Simulation summary

| compound | space group | functional | remark | result |
|---|---|---|---|---|
| orthorhombic ScAlB4 | Pmmm | DFT (r2SCAN) | - | volume 9.2 Å³ per atom |
| orthorhombic Ba2Co2RhAuB4 | C222 | DFT (r2SCAN) | without LO-TO splitting | highest zone-center phonon 715 cm⁻¹ |
| Mg3HgS3Te | Pmm2 | DFT-PBEsol | without LO-TO splitting | highest zone-center phonon 347 cm⁻¹ |
| tetragonal Ga2SnS | I-42d | hybrid DFT (HSE06) | - | density 4.787 g/cm³; mean distance to the nearest neighbour 2.506 Å; lattice constant a 5.839 Å; lattice constant c 11.81 Å; mean distance from S to its 4 nearest neighbours 2.471 Å |
| HfMoN | P4/nmm | PET-MAD-S 1.6 (machine-learned potential) | - | shear modulus (Hill average) 154.9 GPa; Young's modulus (Hill average) 381.2 GPa; elastic constant C11 432.4 GPa; elastic constant C12 155.3 GPa; elastic constant C13 133.9 GPa; elastic constant C33 411.2 GPa |
| LaNiZnAl | R3m | r2SCAN+rVV10 | - | volume 19.8 Å³ per atom |
| CuAg7P4 | P-43m | DFT-PBEsol | - | density of states within about 0.4 eV of the Fermi level 0.410 states/eV per atom; shear modulus (Hill average) 28.99 GPa; Young's modulus (Hill average) 79.60 GPa; highest zone-centre vibration of the computed cell 285.6 cm⁻¹; energy of mixing from Cu2P and Ag2P in the Fm-3m structure 22.17 meV/atom; Poisson's ratio (Hill average) 0.373 |
| tetragonal LiYSe2 | P4/mmm | GW (G0W0 from r2SCAN) | - | calculated smallest direct gap 1.427 eV |
| cubic W6AlSi | Pm-3 | hybrid DFT (HSE06) | - | calculated band gap 0.00 eV |
| trigonal RbIrS2 | P-3m1 | DFT (LDA) | - | shear modulus (Hill average) 44.59 GPa; Young's modulus (Hill average) 114.5 GPa; elastic constant C11 170.2 GPa; elastic constant C12 66.74 GPa; elastic constant C13 49.25 GPa |
| cubic Ca6ZrSe8 | Fm-3m | DFT (LDA) | - | hole mass (harmonic mean over directions) 0.457 m_e |
| orthorhombic PbSn3Te4 | Cmmm | DFT (r2SCAN) | - | volume 33.0 Å³ per atom |